{"formula": "Si0.5Ge0.5(100)-(2×1) with one H per dimer atom", "case": "etch step (*Si)GeF3 + HF(g) → *SiH + GeF4(g) (HF breaking the last Ge-Si back bond; once the site has reacted with 2 HF), four-coordinate germanium site, initial bond distances 1.72, 1.74 and 1.74 Å to fluorine and 2.39 Å to silicon, 1.22 nm² cell", "xc": "ωB97M-V//r²SCAN+rVV10", "remark": "not checked against measurements; one random arrangement of the alloy", "adsorption energy before reaction (negative if bound) [eV]": -0.38, "reaction energy (from the separated reactants to the separated products) [eV]": 0.28, "reaction energy (from the separated reactants to the adsorbed products, before desorption) [eV]": -0.07, "desorption energy of the gaseous product [eV]": 0.36}
{"formula": "reaction Ir(CH2CHCHCH2)Cp(g) + 2 HCHO(g) → Ir(s) + 9/2 C2H2(g) + 2 CO(g) + 3 H2(g)", "xc": "optB88-vdW//rev-vdW-DF2", "remark": "this method missed its lab check, putting depositions too far uphill", "electronic reaction energy [eV]": 9.27, "reaction free energy with each gas at 1 bar (200 °C) [eV]": 3.69, "reaction free energy with each gas at 1 bar (300 °C) [eV]": 2.71, "reaction free energy with each gas at 1 bar (400 °C) [eV]": 1.73}
{"formula": "amorphous InGaZnO4 (a-InGaZnO4)", "case": "O atom (bonded to 2 In and 2 Zn; 2.92 Å from the defect) at an O vacancy (charge +2; the missing O was bonded to 2 In, 1 Ga and 1 Zn; nearest metals In at 2.3 Å, Zn at 2.4 Å, In at 2.5 Å, Ga at 2.8 Å and Zn at 3.3 Å)", "xc": "HSE06 on r²SCAN geometries", "remark": "such values missed their lab check; a learned potential made the glass", "quadrupole coupling C_Q of ¹⁷O [MHz]": 2.78}
{"formula": "clean Ru(0001)", "case": "Cl atom (bonded to Mo) of intact adsorbed MoCl5, adsorbed at a surface density of 0.99 × 10¹⁴ per cm²", "xc": "r²SCAN ΔSCF on r²SCAN+rVV10 geometries", "remark": "its lab check passed, but had no case like this; a charge-transfer final state, so the main line may lie higher", "core-level Cl 2p3/2 binding energy (from the Fermi level, calibrated to one measured line) [eV]": 197.19}
{"formula": "hydroxylated α-Al2O3(0001), with 15.3 bridging OH per nm²", "case": "gain peak (mostly the O-H stretch of OH bonded to two Al) in the infrared difference spectrum (after less before, reacting groups only, field normal to the surface, 20 cm-1 line width) of the step O-H* + MoOCl4 → O-MoOCl3* + HCl, 1.4 nm² cell", "xc": "r²SCAN+rVV10", "remark": "not checked against measurements; the product may have lower forms", "infrared intensity gained (per cell, as that of one line of the same height) [km/mol]": 11}
{"formula": "zinc-blende aluminum arsenide", "case": "Ag at the Al position (AgAl)", "xc": "r²SCAN", "remark": "the spin is unsure", "unpaired electrons (charge 0)": 2, "unpaired electrons (charge -1)": 1, "unpaired electrons (charge -2)": 0.0, "local moment on the Ag atom (charge 0, in its PAW sphere) [μB]": 0.22}
{"formula": "niobium trialuminide", "sg": "#139", "case": "randomly located aluminum vacancy defects (V_Al), tetragonal D022, Al-site defect fraction 8%, equivalent to 6.2 in every 100 lattice sites", "xc": "PBEsol", "typical distance from Nb to the nearest Nb [Å]": 3.75, "typical distance from Nb to the nearest Al [Å]": 2.66, "typical distance from Al to the nearest Al [Å]": 2.68}
{"formula": "TaSi2(10-12) slab with one Ge atom substituted at the Ta site 0.8 Å below its Si-terminated surface", "case": "relaxed Ge position: off-site", "xc": "rev-vdW-DF2", "remark": "a host atom moved far off its site", "height of Ge above the clean surface's top atoms [Å]": -0.02, "displacement of Ge from the lattice site [Å]": 1.36, "distance from Ge to the nearest Si [Å]": 2.64, "distance from Ge to the nearest Ta [Å]": 2.80, "Bader charge of Ge [e]": 0.04, "largest displacement of a host atom [Å]": 1.31}
{"formula": "α-quartz SiO2(0001) surface with 9.7 geminal OH groups per nm²", "case": "etch step (*O)2SiF2 + CHF3(g) → (*O)SiF3 + *OCHF2 (CHF3 breaking the Si-O back bond), in-plane cell area of 1.44 nm²", "xc": "HSE06-D3(BJ)//r²SCAN+rVV10 with a ωB97M-V cluster correction", "remark": "r2SCAN+rVV10 missed its lab check on barriers", "activation barrier (from the adsorbed state) [eV]": 3.12, "transition-state energy (relative to the separated reactants) [eV]": 2.82, "reverse barrier [eV]": 1.23}
{"formula": "AlCl3 adsorbed on the clean, buckled-dimer Si(100)-p(2×2) surface", "case": "adsorbed as the whole molecule, 0.85 per square nanometre", "xc": "r²SCAN+rVV10", "remark": "this method missed its lab check", "adsorption energy (against half a free Al2Cl6 molecule) [eV]": -1.50}
{"formula": "gas-phase reaction Zr(SiMe3)(OMe)3 → Zr(OMe)3 + SiMe3", "xc": "PBE0-D3(BJ)", "Zr-Si distance to the leaving ligand in the reactant [Å]": 2.766, "total Wiberg-Mayer bond order to the leaving ligand": 0.83, "relaxed force constant of the bond that breaks [N/m]": 101, "Bader charge on the leaving ligand in the reactant [e]": -0.40, "electronic dissociation energy to unrelaxed fragments [kJ/mol]": 253}
{"formula": "TiN(100) (clean surface)", "case": "reaction [C4H7O]* + Ru(EtCp)(dmpd) → dmpd* + [C4H7O]Ru(EtCp)* (Ru(EtCp)(dmpd) = (2,4-dimethylpentadienyl)(ethylcyclopentadienyl)ruthenium) at a full inhibitor layer of butanal (bound by butanal → C4H7O* + ½ H2; 5.6 per nm²), 1.78 nm² surface unit cell, gas-phase pressure of 10 Pa", "xc": "transition-state theory on r²SCAN+rVV10", "remark": "not checked against measurements; from a constrained structure, not a true saddle; the final products' energy is unknown; with estimated vibrations", "log10 of the net rate per site in s⁻¹, ignoring competing reactions (150 °C)": -68.7, "log10 of the net rate per site in s⁻¹, ignoring competing reactions (250 °C)": -55.9, "log10 of the net rate per site in s⁻¹, ignoring competing reactions (350 °C)": -47.1}
{"formula": "amorphous 3:1:2 indium-gallium-zinc oxide", "case": "O atom (bonded to 2 In and 1 Zn; to 3 In and 1 Zn without the defect; 2.57 Å from the defect) at an O vacancy holding one H (charge -1; as H on metal; the missing O was bonded to 2 In and 1 Ga; nearest metals Ga at 1.8 Å, In at 2.2 Å, In at 2.4 Å, Ga at 3.4 Å and Zn at 3.5 Å)", "xc": "r²SCAN", "remark": "such values missed their lab check; a learned potential made the glass; it may ionize in a larger cell; metals trap two of the electrons, and in HSE06 such forms are almost never as stable as charge +1", "quadrupole coupling C_Q of ¹⁷O [MHz]": 4.59, "field-gradient asymmetry η": 0.16}
{"formula": "surface reaction cyclo[CH2CHCHCHCHCHCHCH](ads) → cyclo[CHCHCHCHCHCHCHCH](ads) + H(ads) on Cu(111)", "xc": "r²SCAN+rVV10//rev-vdW-DF2", "remark": "the same calculation in rev-vdW-DF2 missed its lab check", "activation barrier from the adsorbed reactant [eV]": 0.96}
{"formula": "bare, distorted (100) surface of cubic TaN", "case": "C atom (bonded to 3 H and C) of intact adsorbed acetic acid, adsorbed at a surface density of 0.65 × 10¹⁴ per cm²", "xc": "RPBE ΔSCF on r²SCAN+rVV10 geometries", "remark": "its lab check passed, but had no case like this; the thin slab distorts; the surface is metastable, as it has a lower form; the slab is probably too thin, so it may be 0.4 eV off; at best metastable, as a reacted form is lower", "core-level C 1s binding energy (from the Fermi level, calibrated to one measured line) [eV]": 285.86}
{"formula": "gas-phase reaction Ti(OMe)4(SMe2) → Ti(OMe)4 + Me2S", "xc": "PBE0-D3(BJ)", "remark": "not checked against measurements", "bond dissociation enthalpy at 298 K [kJ/mol]": 31.1, "reaction entropy at 298 K and 1 bar [J/(mol K)]": 169}